First-principles data

the gas-phase reaction [BH2(NH2)]2 → 2 BH2(NH2) by a collision-limit estimate on CCSD(T)//PBE0-D3(BJ) (remark: not checked against measurements) → log10 of an upper bound on the high-pressure rate constant in s⁻¹ at 200 °C 12.0
gas-phase reaction MoCl2(NH2)3 → MoCl(NH2)3 + Cl by a collision-limit estimate on ωB97M-V//PBE0-D3(BJ) (remark: not checked against measurements; a ground state's spin is unsure) → log10 of an upper bound on the high-pressure rate constant in s⁻¹ at 200 °C -16.9, log10 of an upper bound on the high-pressure rate constant in s⁻¹ at 300 °C -10.8, log10 of an upper bound on the high-pressure rate constant in s⁻¹ at 400 °C -6.5
gas-phase reaction Co(C2H4)(CO)2(NO) → Co(C2H4)(CO)(NO) + CO by a collision-limit estimate on PBE0-D3(BJ) (remark: not checked against measurements; the functionals disagree widely) → log10 of an upper bound on the high-pressure rate constant in s⁻¹ at 200 °C 6.8, log10 of an upper bound on the high-pressure rate constant in s⁻¹ at 300 °C 8.7, log10 of an upper bound on the high-pressure rate constant in s⁻¹ at 400 °C 10.1
the gas-phase reaction BBr3(NHMe2) → BBr3 + HNMe2 by a collision-limit estimate on CCSD(T)//PBE0-D3(BJ) (remark: not checked against measurements) → log10 of an upper bound on the high-pressure rate constant in s⁻¹ at 200 °C 2.4, log10 of an upper bound on the high-pressure rate constant in s⁻¹ at 300 °C 5.3, log10 of an upper bound on the high-pressure rate constant in s⁻¹ at 400 °C 7.3
gas-phase reaction InMe2(NH2) → InMe(NH2) + Me by a collision-limit estimate on ωB97M-V//PBE0-D3(BJ) (remark: not checked against measurements) → log10 of an upper bound on the high-pressure rate constant in s⁻¹ at 200 °C -11.6, log10 of an upper bound on the high-pressure rate constant in s⁻¹ at 300 °C -6.3, log10 of an upper bound on the high-pressure rate constant in s⁻¹ at 400 °C -2.6
gas-phase reaction Si(NMe2)3(NEtMe) → Si(NMe2)3 + NEtMe by a collision-limit estimate on CCSD(T)//PBE0-D3(BJ) (remark: not checked against measurements) → log10 of an upper bound on the high-pressure rate constant in s⁻¹ at 200 °C -24.5, log10 of an upper bound on the high-pressure rate constant in s⁻¹ at 300 °C -16.5, log10 of an upper bound on the high-pressure rate constant in s⁻¹ at 400 °C -10.9
gas-phase reaction MgEt2 → MgEt + Et by a collision-limit estimate on CCSD(T)//PBE0-D3(BJ) (remark: not checked against measurements) → log10 of an upper bound on the high-pressure rate constant in s⁻¹ at 200 °C -6.8, log10 of an upper bound on the high-pressure rate constant in s⁻¹ at 300 °C -2.3, log10 of an upper bound on the high-pressure rate constant in s⁻¹ at 400 °C 0.9
the gas-phase reaction CdH2 → CdH + H by a collision-limit estimate on r2SCAN-D4//PBE0-D3(BJ) (remark: not checked against measurements) → log10 of an upper bound on the high-pressure rate constant in s⁻¹ at 200 °C -15.4, log10 of an upper bound on the high-pressure rate constant in s⁻¹ at 300 °C -9.8, log10 of an upper bound on the high-pressure rate constant in s⁻¹ at 400 °C -5.9
the gas-phase reaction Mo(MeCp)(CO)2(NO) → Mo(MeCp)(CO)(NO) + CO by a collision-limit estimate on ωB97M-V//PBE0-D3(BJ) (remark: not checked against measurements) → log10 of an upper bound on the high-pressure rate constant in s⁻¹ at 200 °C -3.9, log10 of an upper bound on the high-pressure rate constant in s⁻¹ at 300 °C -0.1, log10 of an upper bound on the high-pressure rate constant in s⁻¹ at 400 °C 2.6
gas-phase reaction SiMe3(NSi2H6) → SiMe3 + NSi2H6, NSi2H6: disilylamido by a collision-limit estimate on ωB97M(2)//PBE0-D3(BJ) (remark: not checked against measurements) → log10 of an upper bound on the high-pressure rate constant in s⁻¹ at 200 °C -34.4, log10 of an upper bound on the high-pressure rate constant in s⁻¹ at 300 °C -24.9, log10 of an upper bound on the high-pressure rate constant in s⁻¹ at 400 °C -18.3
gas-phase reaction In(NEt2)3 → In(NEt2)2 + NEt2 by a collision-limit estimate on ωB97M-V//PBE0-D3(BJ) (remark: not checked against measurements) → log10 of an upper bound on the high-pressure rate constant in s⁻¹ at 200 °C -5.2, log10 of an upper bound on the high-pressure rate constant in s⁻¹ at 300 °C -0.6, log10 of an upper bound on the high-pressure rate constant in s⁻¹ at 400 °C 2.6
gas-phase reaction [Rh(CO)4]2 → 2 Rh(CO)4 by a collision-limit estimate on ωB97M-V//PBE0-D3(BJ) (remark: not checked against measurements; unsure, as CCSD(T) disagrees; the dimer is a loose pair) → log10 of an upper bound on the high-pressure rate constant in s⁻¹ at 200 °C 2.6, log10 of an upper bound on the high-pressure rate constant in s⁻¹ at 300 °C 5.7, log10 of an upper bound on the high-pressure rate constant in s⁻¹ at 400 °C 7.8
gas-phase reaction W(O)H4 → W(O)H3 + H by a collision-limit estimate on ωB97M-V//PBE0-D3(BJ) (remark: not checked against measurements) → log10 of an upper bound on the high-pressure rate constant in s⁻¹ at 200 °C -12.0, log10 of an upper bound on the high-pressure rate constant in s⁻¹ at 300 °C -6.9, log10 of an upper bound on the high-pressure rate constant in s⁻¹ at 400 °C -3.3
gas-phase reaction ZrH4 → ZrH3 + H by a collision-limit estimate on ωB97M-V//PBE0-D3(BJ) (remark: not checked against measurements) → log10 of an upper bound on the high-pressure rate constant in s⁻¹ at 200 °C -16.4, log10 of an upper bound on the high-pressure rate constant in s⁻¹ at 300 °C -10.5, log10 of an upper bound on the high-pressure rate constant in s⁻¹ at 400 °C -6.4
gas-phase reaction TiCp2Br2 → TiCp2Br + Br by a collision-limit estimate on CCSD(T)//PBE0-D3(BJ) (remark: not checked against measurements) → log10 of an upper bound on the high-pressure rate constant in s⁻¹ at 200 °C -11.5, log10 of an upper bound on the high-pressure rate constant in s⁻¹ at 300 °C -6.5, log10 of an upper bound on the high-pressure rate constant in s⁻¹ at 400 °C -2.9
gas-phase reaction In(SiH3)Cl2 → InCl2 + SiH3 by a collision-limit estimate on CCSD(T)//PBE0-D3(BJ) (remark: not checked against measurements) → log10 of an upper bound on the high-pressure rate constant in s⁻¹ at 200 °C -9.9, log10 of an upper bound on the high-pressure rate constant in s⁻¹ at 300 °C -5.0, log10 of an upper bound on the high-pressure rate constant in s⁻¹ at 400 °C -1.5
gas-phase reaction InPhCl2 → InCl2 + Ph by a collision-limit estimate on ωB97M(2)//PBE0-D3(BJ) (remark: not checked against measurements) → log10 of an upper bound on the high-pressure rate constant in s⁻¹ at 200 °C -14.8, log10 of an upper bound on the high-pressure rate constant in s⁻¹ at 300 °C -8.8, log10 of an upper bound on the high-pressure rate constant in s⁻¹ at 400 °C -4.6
gas-phase reaction RhCp(CO)(PMe3) → RhCp(CO) + PMe3 by a collision-limit estimate on r2SCAN-D4//PBE0-D3(BJ) (remark: not checked against measurements; the program warned about an electronic state; a ground state's spin is unsure) → log10 of an upper bound on the high-pressure rate constant in s⁻¹ at 200 °C -9.7, log10 of an upper bound on the high-pressure rate constant in s⁻¹ at 300 °C -4.7, log10 of an upper bound on the high-pressure rate constant in s⁻¹ at 400 °C -1.1
gas-phase reaction Nb(NtBu)(OiPr)3 → Nb(NtBu)(OiPr)2 + OiPr by a collision-limit estimate on r2SCAN-D4//PBE0-D3(BJ) (remark: not checked against measurements) → log10 of an upper bound on the high-pressure rate constant in s⁻¹ at 200 °C -26.9, log10 of an upper bound on the high-pressure rate constant in s⁻¹ at 300 °C -18.4, log10 of an upper bound on the high-pressure rate constant in s⁻¹ at 400 °C -12.4
gas-phase reaction Ti(OMe)4(NH3) → Ti(OMe)4 + NH3 by a collision-limit estimate on ωB97M-V//PBE0-D3(BJ) (remark: not checked against measurements; at the collision or kT/h limit) → log10 of an upper bound on the high-pressure rate constant in s⁻¹ at 400 °C 13.1
the gas-phase reaction Si(NHtBu)4 → Si(NHtBu)3 + NHtBu by a collision-limit estimate on r2SCAN-D4//PBE0-D3(BJ) (remark: not checked against measurements) → log10 of an upper bound on the high-pressure rate constant in s⁻¹ at 200 °C -22.2, log10 of an upper bound on the high-pressure rate constant in s⁻¹ at 300 °C -14.6, log10 of an upper bound on the high-pressure rate constant in s⁻¹ at 400 °C -9.3
gas-phase reaction [AlFCl2]2 → 2 AlFCl2 by a collision-limit estimate on PBE0-D3(BJ) (remark: not checked against measurements) → log10 of an upper bound on the high-pressure rate constant in s⁻¹ at 200 °C -0.9, log10 of an upper bound on the high-pressure rate constant in s⁻¹ at 300 °C 2.7, log10 of an upper bound on the high-pressure rate constant in s⁻¹ at 400 °C 5.3
the gas-phase reaction TiCl3(OSiH3) → TiCl3 + OSiH3 by a collision-limit estimate on PBE0-D3(BJ) (remark: not checked against measurements) → log10 of an upper bound on the high-pressure rate constant in s⁻¹ at 200 °C -29.7, log10 of an upper bound on the high-pressure rate constant in s⁻¹ at 300 °C -21.2, log10 of an upper bound on the high-pressure rate constant in s⁻¹ at 400 °C -15.3
the gas-phase reaction Ta(SiH3)F4 → Ta(SiH3)F3 + F by a collision-limit estimate on PBE0-D3(BJ) (remark: not checked against measurements) → log10 of an upper bound on the high-pressure rate constant in s⁻¹ at 200 °C -44.1, log10 of an upper bound on the high-pressure rate constant in s⁻¹ at 300 °C -33.2, log10 of an upper bound on the high-pressure rate constant in s⁻¹ at 400 °C -25.6